Calculated properties

crystal	functional	remark	refractive index at 633 nm
amorphous Zn74Hf20Sn6 oxide	r²SCAN with HSE06's shift	a learned potential made the glass	2.015
amorphous indium gallium aluminum tin oxide (Ga/(In+Ga+Al+Sn) = 0.19, Al/(In+Ga+Al+Sn) = 0.15, Sn/(In+Ga+Al+Sn) = 0.15)	r²SCAN with HSE06's shift	a learned potential made the glass	1.992
amorphous indium aluminum oxide (In0.68Al0.32O1.5)	r²SCAN with HSE06's shift	a learned potential made the glass	1.972
amorphous Ga38In34Zn28 oxide	r²SCAN with HSE06's shift	a learned potential made the glass	2.011
amorphous Si59N34B7 at 2.603 g/cm³	r²SCAN with HSE06's shift	a learned potential made the glass; this method failed a lab check: refractive index	3.193
amorphous tin indium hafnium zinc oxide (In/(Sn+In+Hf+Zn) = 0.23, Hf/(Sn+In+Hf+Zn) = 0.17, Zn/(Sn+In+Hf+Zn) = 0.09)	r²SCAN with HSE06's shift	a learned potential made the glass	2.061
amorphous zinc germanium indium oxide (Ge/(Zn+Ge+In) = 0.3, In/(Zn+Ge+In) = 0.2)	r²SCAN with HSE06's shift	a learned potential made the glass	1.933
amorphous gallium indium hafnium oxide (In/(Ga+In+Hf) = 0.31, Hf/(Ga+In+Hf) = 0.29)	r²SCAN with HSE06's shift	a learned potential made the glass	1.998
amorphous gallium tin zinc oxide (Sn/(Ga+Sn+Zn) = 0.36, Zn/(Ga+Sn+Zn) = 0.22)	r²SCAN with HSE06's shift	a learned potential made the glass	2.008
amorphous Sn-doped In2O3 (23 cation % Sn)	r²SCAN with HSE06's shift	a learned potential made the glass	2.129
amorphous Sn58In42 oxide	r²SCAN with HSE06's shift	a learned potential made the glass	2.088
amorphous Ga69In19Zn12 oxide	r²SCAN with HSE06's shift	a learned potential made the glass	1.960
a-SiAlLaON (21.5 at.% Si, 12.5 at.% Al, 5.1 at.% La, 43.8 at.% O and 17 at.% N)	r²SCAN with HSE06's shift	a learned potential made the glass	1.787
a-In-Zn-Ga-O (cation ratio In:Zn:Ga = 38:34:28)	r²SCAN with HSE06's shift	a learned potential made the glass	2.059
amorphous zinc germanium oxide (Ge/(Zn+Ge) = 0.27)	r²SCAN with HSE06's shift	a learned potential made the glass	1.931
a-SiN (atomic ratio Si:N = 82:18, mass density 2.454 g cm⁻³)	r²SCAN with HSE06's shift	a learned potential made the glass; this method failed a lab check: refractive index	3.593
a-Si–C–O–H (38 at.% Si, 35 at.% C, 10 at.% O and 17 at.% H, mass density 1.880 g cm⁻³)	r²SCAN with HSE06's shift	a learned potential made the glass; this method failed a lab check: refractive index	2.009
a-SiN (atomic ratio Si:N = 88:12, mass density 2.424 g cm⁻³)	r²SCAN with HSE06's shift	a learned potential made the glass; this method failed a lab check: refractive index	4.185
amorphous indium silicon gallium oxide (Si/(In+Si+Ga) = 0.24, Ga/(In+Si+Ga) = 0.12)	r²SCAN with HSE06's shift	a learned potential made the glass	1.909
a-Sn-Zn-In-O (cation ratio Sn:Zn:In = 53:30:17)	r²SCAN with HSE06's shift	a learned potential made the glass	2.092
amorphous Zn-doped In2O3 (17 cation % Zn)	r²SCAN with HSE06's shift	a learned potential made the glass	2.171
amorphous zinc aluminum oxide (Al/(Zn+Al) = 0.26)	r²SCAN with HSE06's shift	a learned potential made the glass	1.895
amorphous indium zinc hafnium oxide (Zn/(In+Zn+Hf) = 0.28, Hf/(In+Zn+Hf) = 0.06)	r²SCAN with HSE06's shift	a learned potential made the glass	2.132
amorphous In64Zn22Sn14 oxide	r²SCAN with HSE06's shift	a learned potential made the glass	2.131
a-Sn-In-Ga-O (cation ratio Sn:In:Ga = 42:31:27)	r²SCAN with HSE06's shift	a learned potential made the glass	2.054
amorphous zinc aluminum indium oxide (Al/(Zn+Al+In) = 0.15, In/(Zn+Al+In) = 0.05)	r²SCAN with HSE06's shift	a learned potential made the glass	1.973
amorphous zinc germanium indium tin oxide (Ge/(Zn+Ge+In+Sn) = 0.22, In/(Zn+Ge+In+Sn) = 0.14, Sn/(Zn+Ge+In+Sn) = 0.06)	r²SCAN with HSE06's shift	a learned potential made the glass	1.977
amorphous Sn69Mg21In10 oxide	r²SCAN with HSE06's shift	a learned potential made the glass	2.026
a-Si0.71B0.29:H (38 at.% H, mass density 1.761 g cm⁻³)	r²SCAN with HSE06's shift	a learned potential made the glass; this method failed a lab check: refractive index	3.056
amorphous indium zinc zirconium oxide (Zn/(In+Zn+Zr) = 0.3, Zr/(In+Zn+Zr) = 0.23)	r²SCAN with HSE06's shift	a learned potential made the glass	2.095
a-Zn-In-Sn-O (cation ratio Zn:In:Sn = 50:38:12)	r²SCAN with HSE06's shift	a learned potential made the glass	2.119
amorphous tin gallium oxide (Ga/(Sn+Ga) = 0.24)	r²SCAN with HSE06's shift	a learned potential made the glass	2.040